Calculated properties

m-zirconia, Cl substituting for O (Cl_O), charge -1, at a 3-fold site of O, C1 symmetry, atom: the defect's Cl, with 3 Zr and 8 O as neighbours | PBEsol at r2SCAN's lattice | highest local vibrational mode (LVM) frequency with only this atom allowed to move: 419 cm^-1
reaction O3* → O2* + O* on Ru(10-15) precovered with 0.6 p-cymene per nm², 1.69 nm² cell, cymene: p-cymene | optB88-vdW//rev-vdW-DF2 (remark: the same calculation in rev-vdW-DF2 missed its lab check on clean surfaces' barriers; an adsorbed state may be short-lived; it may split as it lands; the search may have missed a lower arrangement of the layer; no saddle, as the path falls straight to the products; a reactant or product has no intact minimum) | energy of the highest point on the proposed reaction path with respect to the isolated adsorbed products: 3.59 eV
Cl-covered W(110) (0.9 Cl atoms per nm² on the terrace), etch step *WO + *Cl → WOCl(g) (the W is an adatom, and takes Cl from the terrace), 1.13 nm² cell | r2SCAN+rVV10 (remark: not checked against measurements; the open-shell product is less sure) | reaction energy of the product desorption step: 6.73 eV
sapphire (alumina), Ir at an interstitial site (Ir_i), charge 0, spin 1/2, about C1 symmetry, nucleus: O with 4 Al at 1.90 to 2.00 Å and 1 Ir at 2.48 Å, 2.48 Å from the atom with the most spin | DD-PBE0 on HSE06 geometries (remark: this charge is never the stable one) | ¹⁷O isotropic hyperfine coupling constant: -50.8 MHz | ¹⁷O dipolar hyperfine coupling T (A∥ = a_iso + 2T): -8.29 MHz | spin-up minus spin-down electron count in the atom's Voronoi cell: 0.057 electrons
amorphous In-Ga-Zn oxide (In:Ga:Zn = 1:4:1), O atom (neighbours Ga at 1.90 Å (which has 4 O), Ga at 1.92 Å (4 O), In at 2.08 Å (4 O); 2.44 Å from the defect) at an O vacancy (charge 0; the missing O was bonded to 3 Ga; nearest metals Ga at 1.4 Å, Ga at 1.7 Å, Ga at 2.0 Å, Ga at 3.3 Å and Ga at 3.7 Å) | r2SCAN (remark: such values missed their lab check; a learned potential made the glass; includes a lasting rearrangement of the glass) | ¹⁷O QCC (C_Q): 6.42 MHz | quadrupolar asymmetry parameter η_Q: 0.37
reaction Rh(EtCp)(chd)(g) + 2 chd(g) → Rh(s) + 3 C6H6(g) + 7/2 C2H2(g) + 4 H2(g), chd: 1,3-cyclohexadiene | RPBE//rev-vdW-DF2 (remark: this method missed its lab check, putting depositions too far uphill) | reaction energy (electronic): 6.90 eV | reaction free energy at 200 °C with each gas at 1 bar: 0.64 eV | reaction free energy at 300 °C with each gas at 1 bar: -0.42 eV | reaction free energy at 400 °C with each gas at 1 bar: -1.50 eV
clean C54 TiSi2(001) surface, P atom (bonded to 2 Si and 2 Ti of the surface) of reacted PCl3 (split into P (on Si and Ti) and 3 × Cl (on Ti)), coverage 0.64 per nm² | RPBE ΔSCF on r2SCAN+rVV10 geometries (remark: not checked against measurements; the thin slab distorts; the surface is metastable, as it has a lower form; other products may be lower) | E_B(P 2p3/2) + Φ(adsorbate-free surface) − E_B(P 2p3/2 of P bonded to 3 Cl in gas-phase PCl3): -7.48 eV
amorphous In-Ga-Zn oxide (In:Ga:Zn = 3:2:1), O atom (bonded to 2 In and 2 Ga; 2.38 Å from the defect) at interstitial H (charge -1; as a hydroxyl; nearest metals In at 2.6 Å, In at 2.6 Å, Ga at 2.7 Å, In at 2.7 Å and Ga at 3.0 Å) | LAK on r2SCAN geometries (remark: such values missed their lab check; a learned potential made the glass; it may ionize in a larger cell; metals trap two of the electrons, and in HSE06 such forms are almost never as stable as charge +1) | ¹⁷O QCC (C_Q): 2.50 MHz
otherwise uncovered (10-10) surface of InN, reaction H2(g) + Cl* → H* + HCl(g) (exchange with a surface group; the molecule's H atom bonds to the surface group's Cl atom, and the rest of the molecule stays on the surface) at a surface In atom, a neighbouring N bears H, 1.61 nm² cell | r2SCAN+rVV10 (remark: the saddle may be that of another motion) | R(H-Cl) in the transition-state geometry, new bond: 1.32 angstrom | TS bond length of the H–H bond that is cleaved: 1.54 angstrom | transition-state interatomic distance of the In–Cl bond broken in the reaction: 3.78 angstrom | lower bound on the imaginary vibrational wavenumber of the transition state: 21 cm^-1
amorphous In-Ga oxide (In:Ga = 2:1), O atom (bonded to 2 In and 2 Ga; 3.32 Å from the defect) at interstitial H (charge -1; as H on metal; nearest metals In at 1.9 Å, In at 2.3 Å, Ga at 3.0 Å, Ga at 3.1 Å and In at 3.2 Å) | r2SCAN (remark: not checked against measurements; a learned potential made the glass; usually not the lowest form at this charge; without the cell's charged background, about 0.2 eV higher per unit of positive charge; with the core hole its sign may differ) | initial-state ΔBE(O 1s) vs. the O mean in the defect-free film: 0.81 eV | ΔE_B(O 1s, initial state) with respect to the same site in the defect-free cell: -0.06 eV
isolated slab with 6 metal-atom layers built from bulk ferroelectric Pca21 Hf0.5Zr0.5O2 in the (001) orientation, polar axis c, Hf and Zr in alternate planes, 1×2 cell, with 2 × (OH⁻ added on the positive face and H⁺ added on the negative face), doped with 1 Be for Hf and 1 O vacancy per 53 Å² cell, dopants in the outermost cation layer at the polarization's positive face | PBEsol on r2SCAN+rVV10 geometries (remark: not checked against measurements; includes a lasting rearrangement of the host; sensitive to the arrangement of H) | vacuum-level offset of the doped film minus that of the undoped film (positively polarized surface relative to negatively polarized surface): 0.15 eV
indium phosphide (F-43m, #216), ordered As-for-P substitution (1 per 8 P sites), neutral In8P7As cell of symmetry F-43m, in shear on (111) along [11-2], other stresses relaxed | r2SCAN | elastic strain energy per atom at a shear strain of 21%: 74.6 meV/atom | elastic strain energy per atom at a shear strain of 24.5%: 97.2 meV/atom | elastic strain energy per atom at a shear strain of 28%: 121.5 meV/atom | elastic strain energy per atom at a shear strain of 31.5%: 147.3 meV/atom | elastic strain energy per atom at a shear strain of 35%: 173.8 meV/atom | elastic strain energy per atom at a shear strain of 38.5%: 200.7 meV/atom
2H-MoS2 (P63/mmc), O on S's site next to O on S's site, 2H polytype, at the measured lattice, charge 0, D3h symmetry, local vibrational mode: the highest of 4, shared by the defect's O and O | PBEsol | wave number within the harmonic approximation: 649 cm^-1
bare monoclinic-phase HfO2 (001) substrate, surface Hf atom (bonded to 5 O and H, and to C of the adsorbate; 0.8 Å below the adsorbate-free surface's top heavy atom) beside intact adsorbed AlEt3, coverage 0.95 per nm² | PBEsol ΔSCF on r2SCAN+rVV10 geometries (remark: its lab check passed, but had no case like this; the surface is metastable, as it has a lower form; at best metastable, as a reacted form is lower; less sure for a transition metal in a compound) | Hf 4f7/2 CLS relative to the substrate component: 0.05 eV
Y2Si2O7 (amorphous), reaction Si-O + HF → Si-F + H-O of one molecule with one Si-O bond, at one 1.58 Å bond picked for a low transition state, with the attacked Si bonded to 4 O, and the leaving O to 1 Si and 2 Y at angles of 99° and 158° to the bond | rev-vdW-DF2 on r2SCAN+rVV10 geometries (remark: the same calculation in r2SCAN+rVV10 missed its lab check on reaction energies; a learned potential made the glass; other bonds change too; the search is unsure in glasses with a metal; the molecule splits at another bond first; the attacked bond doesn't fully break) | reaction energy relative to the gas-phase molecule and the pristine glass (negative = exothermic): -0.34 eV
gallium nitride, defect pair of Al substituting for Ga and Zn substituting for Ga (Al_Ga–Zn_Ga), net spin 1 μB at charge 0 and 0 μB at charge -1 | r2SCAN (remark: depends on the cell's size) | ΔQ (0/-1): 0.42 amu^½ Å | maximum atomic displacement between charge states 0 and -1: 0.02 angstrom
the reaction CCF2* → CCF* + F* on Ir(100) | rev-vdW-DF2 (remark: this method missed its lab check) | activation energy from the adsorbed reactant: 0.69 eV
monoclinic HfO2(001) on amorphous SiO2, O atom (bonded to 1 Si at 1.61 Å and 1 Hf at 2.00 Å with an angle of 130°; 4.9 Å from the defect's centre; 0.8 Å into the amorphous SiO2 from the interface) at an O vacancy with added 2 H (charge +2; 0.1 Å into the monoclinic HfO2 from the interface) in a stack | r2SCAN ΔSCF on HSE06 geometries (remark: atoms' shifts narrowly missed their lab check; one small model of the interface; includes this model's interface dipole) | O 1s core-level shift relative to the mean binding energy inside the defect-free monoclinic HfO2: 0.65 eV
vacant O site near the amorphous HfO2/monolayer WSe2 interface, 6.3 Å into the amorphous HfO2 from interface 1, at a site bonded to 3 Hf | HSE06+D3(BJ) (remark: one site in one model) | net spin polarization N↑ − N↓ in charge state 0: 0.00 μ_B | shortest distance between Hf atoms on opposite sides of the vacancy, charge state 0: 3.17 angstrom
C diffusion along the Mo(110)/Ru(0001) coincidence interface, matched at 15:16 surface cells, rotated by 24.7°, Ru strained by 3% and 0.9% | PBEsol (remark: the same calculation in r2SCAN missed its lab check; an idealized interface) | E_m(C_i) along [-111]: 1.82 eV | E_m(C_i) along [1-12]: 1.82 eV
hydroxylated wurtzite ZnO(10-10), with 3.0 terminal OH, 3.0 bridging OH and 3.0 H2O per nm², reaction O-H* + SiH2Cl2 → O-SiH2Cl* + HCl (first ligand exchange), 1.34 nm² cell | RPBE//r2SCAN+rVV10 (remark: not checked against measurements) | adsorption energy before reaction (negative if bound): 0.28 eV | E(separated products) − E(separated reactants): 0.08 eV | reaction energy from separated reactants to separated products, best site found: 0.09 eV | ΔE_rxn from the separated reactants to the adsorbed products, prior to desorption: 0.17 eV | E_des (product): -0.09 eV
cubic copper (Fm-3m, #225), random distribution of Ga on the Cu sublattice, 2.9 per 100 lattice sites | PBEsol | minimum Ga–Ga nearest-neighbor distance: 2.69 angstrom | minimum interatomic distance r_min for Ga-Cu pairs: 2.47 angstrom | minimum Cu–Cu nearest-neighbor distance: 2.48 angstrom
B interstitial near the amorphous Al2O3/amorphous InGa3Zn2O8 interface, 1.4 Å into the amorphous InGa3Zn2O8 from interface 2, bonded to 4 O at charge +3, bonded to 1 Ga + 2 O at charge +1 | HISS (remark: one site in one model; one charge is only metastable; the glass itself may hold the carrier; includes a wider rearrangement of the stack; the defect moves or rebonds away from this site; not converged with the cell's size; an unsure charge correction; its depth differs with its charge; the same calculation in HSE06 missed its lab check) | ε(+3/+1) − E_VBM, a-InGa3Zn2O8: 4.06 eV
a-In–Ga–Zn–O with cation ratio In:Ga:Zn = 5:1:6, O atom (bonded to 2 In and 2 Zn; 3.86 Å from the defect) at an O vacancy with one H 2.4 Å away (charge -1; as H on metal; the missing O was bonded to 1 In and 2 Zn; the metals nearest to the vacant site are Zn at 1.5 Å, Zn at 1.6 Å, In at 2.4 Å, Zn at 2.8 Å and Zn at 2.9 Å) | LAK on r2SCAN geometries (remark: such values missed their lab check; a learned potential made the glass; it may ionize in a larger cell; metals trap two of the electrons, and in HSE06 such forms are almost never as stable as charge +1) | ¹⁷O QCC (C_Q): 5.83 MHz
Si3N4/Si(001) interface, Si atom (bonded to 3 Si at 2.35 Å; 3.9 Å from the defect's centre; 9.2 Å into the Si from the interface) at a Si vacancy (charge -1; spin moment 1 μB; 9.3 Å into the Si from the interface) in a stack | HSE06 (remark: one small model of the interface) | net charge on Si from ground-state IAO population analysis: -0.04 e
non-crystalline Ga-Zn oxide of metal composition Ga:Zn = 5:1, O atom (bonded to 3 Ga; 3.91 Å from the defect) at interstitial H (charge +1; as a hydroxyl; nearest metals Ga at 2.4 Å, Ga at 2.5 Å, Ga at 2.5 Å, Zn at 3.0 Å and Ga at 3.1 Å) | r2SCAN (remark: not checked against measurements; a learned potential made the glass; without the cell's charged background, about 0.2 eV higher per unit of positive charge; with the core hole its sign may differ) | initial-state ΔBE(O 1s) vs. the O mean in the defect-free film: -0.07 eV | ΔE_B(O 1s, initial state) with respect to the same site in the defect-free cell: 0.18 eV
the aqueous oxidation of the Si-Ge bond of SiH2(OH)-GeH3 (a cluster model of SiGe) by H2O2 with HF, 3 further explicit waters, etchant at 1 mol/L, its parts already together, multistep oxidation | ωB97M-V/C-PCM//B3LYP-D4 (remark: this method missed its lab check) | G(reactant complex) − G(separated reactants) at 25 °C: 22.4 kJ mol⁻¹ | free energy of TS1 with respect to the isolated reactants at 25 °C (Si–O formation with 5 H transfers): 67.7 kJ mol⁻¹ | ΔG_IM relative to the sum of the isolated reactants (adduct intermediate, T = 25 °C): 34.3 kJ mol⁻¹ | Gibbs free energy of TS2 relative to the free reactants at 25 °C (Ge–O forms, Si–Ge breaks, O–O breaks and 3 H transfers): 90.7 kJ mol⁻¹ | relative Gibbs energy of the post-reaction complex (25 °C, separated reactants as zero): -446.9 kJ mol⁻¹
ordered Hf0.5Zr0.5O2 (Pc, #7), defect pair of Mg substituting for Hf and Ti substituting for Hf (Mg_Hf–Ti_Hf), polar orthorhombic phase, Hf and Zr in alternate (001) planes, charge -2, atom: O with 1 Ti at 1.80 Å, 1 Zr at 2.21 Å and 1 Mg at 2.30 Å, 1.8 Å from the defect | PBEsol ΔSCF on r2SCAN geometries (remark: such values missed their lab check) | ΔE_B(O 1s) relative to the same site in the perfect lattice: -0.41 eV | O 1s binding energy minus its site-averaged value in the defect-free lattice: -0.64 eV
interstitial O near the interface of orthorhombic Hf0.5Zr0.5O2(100) on amorphous SiO2, 1.3 Å into the amorphous SiO2 from interface 1, bonded to 1 O + 1 Si at charge 0, bonded to 1 Hf + 1 Si at charge -2 | TASK (remark: one site in one model; shallow levels aren't counted) | stable charge state with the Fermi level at the VBM of orthorhombic Hf0.5Zr0.5O2: 0.00 e | most stable charge state for E_F at the conduction band minimum of orthorhombic Hf0.5Zr0.5O2: -2 e
single chlorine adatom on a bare NiAl(110) surface | r2SCAN+rVV10 (remark: not checked against measurements) | energy of adsorption from the free atom (negative for stable adsorption): -3.403 eV
non-crystalline In-Ga oxide of metal composition In:Ga = 1:2, O atom (bonded to 1 In and 2 Ga; 3.78 Å from the defect) at interstitial H (charge +1; as a hydroxyl; nearest metals Ga at 2.4 Å, Ga at 2.4 Å, Ga at 3.0 Å, Ga at 3.1 Å and In at 3.4 Å) | LAK on r2SCAN geometries (remark: such values missed their lab check; a learned potential made the glass) | ¹⁷O QCC (C_Q): 5.73 MHz
GaSb (F-43m), recoiling Ga atom, bonded to 4 Sb, 144-atom cell at 0 K, kicked along [-1 1 0.2], 43° from pointing at a bonded neighbour, on a line that passes 0.6 Å from the Ga atom 4.3 Å ahead, one trajectory after a recoil of 7.57 eV | r2SCAN molecular dynamics | E_pot(t = 650.42 fs) − E_pot(perfect crystal): 5.54 eV